Calculated properties

CdI2 (cadmium diiodide), 2D form, -1% biaxial strain in its plane | WC (remark: doubtful) | hole eff. mass (directional harmonic avg.) 0.716 m₀
Cs2AgSbI6 (caesium silver antimony iodide) [P4/mmm] | GGA-PBE | average volume per atom 45.6 A^3/atom
CdHgSeTe [P3m1] | GGA-PBEsol | ΔHf -0.30 eV/atom
NaLiBa2Bi2 [P-62m] | PET-OMat-S (machine-learned potential) (remark: without LO-TO splitting) | highest Γ-point phonon frequency 249 cm⁻¹
SiGe [R3m], +2.4% biaxial strain in the (0001) plane | Tersoff (force field) | average volume per atom 22.1 A^3/atom
PbCu2O2 [I41/amd] | SevenNet-l3i5 (machine-learned potential) | lowest optical-branch frequency at the BZ center (negative for an imaginary mode) -176.6 cm⁻¹
RuNiCu2 [Cm], -2% biaxial strain in the (100) plane | GGA-PBE | average volume per atom 12.0 A^3/atom
rock salt titanium(III) nitride [Fm-3m], +1% uniaxial strain along [001] | PW91 (remark: without LO-TO splitting) | highest Γ-point phonon frequency 509 cm⁻¹